First-principles data

m-hafnium oxide, Br substitutional on O, on the O site with 3 Hf neighbours at a mean 2.08 Å, net spin 0 μB at charge +3 and 1 μB at charge +2; DD-r2SCAN + one-dimensional multiphonon theory with HSE06 coupling (remark: it has rearranged away from the named sites; a lower electronic state was found; one charge is never the lowest (negative U); from an extrapolated curve; other routes probably dominate; such values missed their lab check badly, and real capture can be far faster); electron capture cross-section σn at 300 K via direct multiphonon emission, defect charge q = +3 before capture: 1e-17 cm²